First-principles data

Compound, Symmetry, System, Functional, Remark, Result
gaseous GaCl2(dmp), -, name: dichloro(3-dimethylaminopropyl)gallium, ωB97M-V//ωB97X-D3(BJ), -, change in the cation's energy on relaxing from the neutral's geometry -0.96 eV
Pt, Fm-3m, "free-standing 1.8 nm thick (110) film, 13 atomic layers, 300 K, current along [1-10]", PBEsol + non-self-consistent spin-orbit coupling, not checked against measurements, ballistic conductance per width (Fermi level shifted by -0.2 eV) 32.4 G₀/nm; ballistic conductance per width (Fermi level shifted by -0.1 eV) 32.5 G₀/nm; ballistic conductance per width (Fermi level shifted by +0.1 eV) 29.2 G₀/nm; ballistic conductance per width (Fermi level shifted by +0.2 eV) 27.8 G₀/nm
gaseous ZrF3(OH), -, name: trifluoro(hydroxo)zirconium, CCSD(T)//ωB97X-D3(BJ), not checked against measurements, vertical ionization energy 12.99 eV; adiabatic ionization energy 11.88 eV; adiabatic electron affinity 0.20 eV; anion vertical detachment energy 1.44 eV
a-InGaO (In:Ga = 1:1), -, "In atom (neighbours O at 2.14, 2.15, 2.16, 2.18, 2.18 and 2.24 Å; nearest metal Ga at 3.04 Å; 4.72 Å from the defect) at an O vacancy (charge +1; the missing O was bonded to 2 In and 1 Ga; nearest metals Ga at 1.7 Å, In at 1.9 Å, In at 2.7 Å, Ga at 3.1 Å and Ga at 3.2 Å)", DFT-r2SCAN, a learned potential made the glass; this form is never the stable one in HSE06, net s spin on the atom (in its PAW sphere) 0.002 electrons; net p spin on the atom (in its PAW sphere) 0.002 electrons; net d spin on the atom (in its PAW sphere) 0.001 electrons
cleavage of the Si–N bond of the silicon nitride cluster model Si(NH2)3-N(SiH3)2 by HF in aqueous solution, -, "explicit solvation by 3 further H2O, 1 mol dm⁻³ etchant, by an associative mechanism", B3LYP-D4/C-PCM, "this method missed its lab check; probably overstates the barrier, as another protonated group would leave first; ωB97M-V's Si-N barriers are far below those from measured etch rates", Gibbs energy rise at 25 °C (between the two points that set ωB97M-V's barrier) 91.6 kJ/mol
WSi2, I4/mmm, "C11b structure, under a constant hydrostatic pressure of 4 GPa, in shear on (110) along [1-11], other stresses relaxed, stress and strain counted from the hydrostatic state", DFT-r2SCAN, -, true shear stress (at 1.4% shear strain) 2.99 GPa; true shear stress (at 3.5% shear strain) 7.40 GPa; true shear stress (at 7% shear strain) 14.4 GPa; true shear stress (at 10.5% shear strain) 20.5 GPa; true shear stress (at 14% shear strain) 25.4 GPa; true shear stress (at 17.5% shear strain) 29.1 GPa
unpassivated Co(0001) surface, -, "reaction aniline → NHPh* + H* (dissociative adsorption), lateral cell area of 0.84 nm²", rev-vdW-DF2//r²SCAN+rVV10, r2SCAN+rVV10 missed its lab check on barriers, activation barrier (from the adsorbed state) 0.84 eV; transition-state energy (relative to the separated reactants) -0.98 eV; reverse barrier 0.44 eV; overall barrier (largest rise from any state to a later one) 0.84 eV
NbCl5 adsorbed on bare RuAl(110), -, "coverage 1.00 per nm², intact", vdW-DF2, "at best metastable, as a reacted form is lower in r2SCAN+rVV10", shortest bond from adsorbate Nb to surface Al 2.74 Å